DFT results

Crystal & Space group & Functional & Result \\
\hline
barium copper arsenide (BaCu$_{2}$As$_{2}$) & No. 129 & DFT-r2SCAN & barium 5p occupation number per atom 6.0; Ba 5p-band center vs. E$_{F}$ (occupied states) -13.15 eV; copper 3d occupation number per atom 9.7; Cu 3d-band center vs. E$_{F}$ (occupied states) -2.89 eV; arsenic 4s occupation number per atom 1.8; As 4s-band center vs. E$_{F}$ (occupied states) -10.83 eV \\
potassium thallium manganese oxide (K$_{4}$Tl$_{3}$MnO$_{8}$) & No. 12 & DFT-r2SCAN & manganese 3d occupation number per atom 4.9; manganese 3d band centre (filled states only, valence band top at zero) -2.93 eV; oxygen 2p occupation number per atom 5.0; oxygen 2p band centre (filled states only, valence band top at zero) -2.72 eV \\